Compound  Symmetry  System  Method  Remark  Result
W2Nb  Cmcm  +1.2% biaxial strain in the (100) plane  r2SCAN meta-GGA  -  electronic DOS in a window of about ±0.2 eV centered on the Fermi energy 0.425 states/eV per atom; energy relative to the unstrained structure 7.390 meV per atom; mean biaxial stress (tension positive) 5.864 GPa
Sc2TiZn6  P6/mmm  -  PBEsol+SOC  -  electronic DOS in a window of about ±0.2 eV centered on the Fermi energy 0.729 states/eV per atom; highest spin magnetic moment among all atomic sites 0.413 μB; magnitude of the largest atomic orbital magnetic moment 0.007 μB
RhPdAs  F-43m  on the lattice of RhNiAs  LDA (VWN)  -  electronic DOS in a window of about ±0.2 eV centered on the Fermi energy 0.524 states/eV per atom; avg. Fermi velocity v_F 4.575 10⁵ m/s
TiZrIn  P63/mmc  -  DFT (PBEsol)  -  electronic DOS in a window of about ±0.2 eV centered on the Fermi energy 1.145 states/eV per atom; isotropic shear modulus μ (Hill approximation) 52.68 GPa; E_VRH 136.5 GPa; elastic stiffness constant C11 186.3 GPa; elastic stiffness constant C12 99.69 GPa; elastic stiffness constant C13 62.37 GPa
LaOsSi3  I4mm  -3% biaxial strain in the (001) plane, other dimensions held  HSE06 hybrid DFT  -  electronic DOS in a window of about ±0.2 eV centered on the Fermi energy 0.295 states/eV per atom; energy relative to the unstrained structure 32.05 meV per atom; mean biaxial stress (tension positive) -10.18 GPa
Cu2RhAl3  Cmmm  -  DFT (PBEsol)  -  electronic DOS in a window of about ±0.2 eV centered on the Fermi energy 0.229 states/eV per atom; isotropic shear modulus μ (Hill approximation) 70.05 GPa; E_VRH 183.1 GPa; Voigt-Reuss-Hill Poisson ratio ν_VRH 0.307; longitudinal wave speed c_L in a polycrystal 6.157 km s⁻¹; transverse wave speed c_T in a polycrystalline solid 3.250 km s⁻¹
VZrCrRu  P4mm  on the lattice of TaZrCrRu  r2SCAN meta-GGA  doubtful  electronic DOS in a window of about ±0.2 eV centered on the Fermi energy 0.822 states/eV per atom; avg. Fermi velocity v_F 2.778 10⁵ m/s; electron spin polarization in an energy window around E_F -72.21 %; highest spin magnetic moment among all atomic sites 2.327 μB
TiTa7  P4/mmm  -  DFT (PBEsol)  -  electronic DOS in a window of about ±0.2 eV centered on the Fermi energy 1.526 states/eV per atom